Computed values

rVV10 predicts that a sheet of Ge2Al2Se5 (space group P-3m1) (1 layer) has an ionization potential (IP) of 5.5 eV.

DFT (PBE) predicts that Ge5Si(11-20) (space group P3m1) (6.0 Å film, hydrogen-capped) has an ionization potential (IP) of 4.7 eV.

r2SCAN meta-GGA predicts that a sheet of Cr2SOBr2 (remark: doubtful) has an ionization potential (IP) of 6.3 eV.

HSE06@PBE predicts that hafnium oxide(100) (space group P42/nmc) (7.1 Å film) has an ionization potential (IP) of 7.0 eV.